crystal & system & method & remark & result \\
\hline
CH3CH2OH on the (110) surface of molybdenum precovered with 10.7 CO species per nm² & 1.12 nm² surface supercell & rev-vdW-DF2 & this method missed its lab check on clean surfaces & E_ads (negative if bound) -0.50 eV; adsorption energy relative to that on the clean surface (positive = destabilized) 0.43 eV \\
H2 on the (0001) surface of ruthenium precovered with 2.9 CH2CHCH2 species per nm² & 1.02 nm² surface supercell & RPBE//rev-vdW-DF2 & the same calculation in rev-vdW-DF2 missed its lab check on clean surfaces & E_ads (negative if bound) -0.11 eV \\
IrF4 on the (100) surface of iridium & - & optB88-vdW//rev-vdW-DF2 & the same calculation in rev-vdW-DF2 missed its lab check & E_ads (negative if bound) -3.15 eV; formation energy referenced to solid Ir and gas-phase HF and H2 1.30 eV \\
SiMe3(NHSiMe3) adsorbed on chlorinated monoclinic HfO2(-111), with 2.3 terminal Cl and 6.9 bridging Cl per nm² & non-dissociative adsorption, θ = 0.76 nm⁻² & HSE06-D3//r²SCAN+rVV10 & not checked against measurements & adsorption energy E_ads (negative = exothermic) -0.78 eV \\